DFT results

otherwise H-covered Si(001)-2×1, band of the rock of SiH3 bonded to Ge (2 modes per cell) at the reacting site after the step Si2H6(g) → SiH3* + SiH3* (at the two atoms of one dimer (bare Si and bare Ge)), 2.4 nm² cell by r2SCAN+rVV10 (remark: the product may have lower forms) => ω_harm (intensity-weighted mean) 505 cm⁻¹, harmonic wavenumber after deuteration (H → D) 378 cm⁻¹
InGaZnO4 (amorphous, low density, 5.24 g/cm³), O atom (bonded to 1 In, 1 Ga and 2 Zn at 1.83 to 2.17 Å), non-defective cell, melt-quench realization 2 by r2SCAN with semicore states (remark: such values missed their lab check; a learned potential made the glass; the sign means little, as η is near 1) => ¹⁷O quadrupole coupling constant (C_Q) 3.18 MHz
zincblende SiC, Mn atom occupying a C lattice site by HSE06 hybrid DFT (remark: this method missed its lab check) => highest stable defect charge state 2 e, lower limit of the stable charge states 0.00 e
beta-Si3N4 (space group P63/m), Na on Si's site, charge -3, no free-carrier scattering, 1e20 defects/cm³ by r2SCAN + T-matrix and Boltzmann transport (remark: this method missed its lab check on dopants that give free carriers; the defect's scattering is probably a little low; this method makes the pure crystal's conductivity far too high) => average rate of phonon scattering by defects at 2 THz from bond-stiffness changes alone 4.4 ns⁻¹, average rate of phonon scattering by defects at 3 THz from bond-stiffness changes alone 82 ns⁻¹, average rate of phonon scattering by defects at 4 THz from bond-stiffness changes alone 240 ns⁻¹, average rate of phonon scattering by defects at 6 THz from bond-stiffness changes alone 290 ns⁻¹, average rate of phonon scattering by defects at 8 THz from bond-stiffness changes alone 220 ns⁻¹, average rate of phonon scattering by defects at 12 THz from bond-stiffness changes alone 180 ns⁻¹